Computed values

According to DFT (r2SCAN), a neutral Nb-on-Rh antisite in Nb3Rh in P4/mmm (32-atom cell, Nb-rich) has a formation energy of -0.51 eV.
At the hybrid DFT (HSE06) level, the neutral point defect V_Zr in AgZr2S4 in I41/amd (28-atom cell, from the pure elements) (remark: doubtful: it includes the strain energy of another functional's geometry) shows a formation energy of 3.06 eV.